We ran r2SCAN meta-GGA on a single O vacancy near where HfO2 meets the Ga-terminated (001) face of GaAs (4.4 Å into the amorphous HfO2 from interface 2, the lower cation-terminated (001) face of GaAs against HfO2, at a site bonded to 3 Hf) (remark: one site in one model; one charge is only metastable; the same calculation in HSE06 missed its lab check) and found that its +1/0 trap level above the GaAs valence band edge is 1.53 eV.
We ran TASK on V_As near the Al0.25Ga0.75As/GaAs(001) interface, with the Al0.25Ga0.75As pseudomorphic (5.0 Å from interface 1 on the Al0.25Ga0.75As side, at a site with 1 Al and 3 Ga nearest neighbours) (remark: one site in one model; the defect moves or rebonds away from this site; includes a wider rearrangement of the stack; not converged with the cell's size; the same calculation in HSE06 missed its lab check) and found that its -1/-3 trap level above the GaAs valence band edge is 0.93 eV.
When a Ga vacancy near the interface of Al2O3 on Ga-terminated GaAs(001) (6.1 Å into the GaAs from interface 1, the upper cation-terminated (001) face of GaAs against Al2O3, at a site bonded to 4 As) is calculated with HISS (remark: one site in one model; a metastable level in HSE06; the defect moves or rebonds away from this site; not converged with the cell's size; the same calculation in HSE06 missed its lab check), the +1/0 trap level above the GaAs valence band edge is 1.17 eV.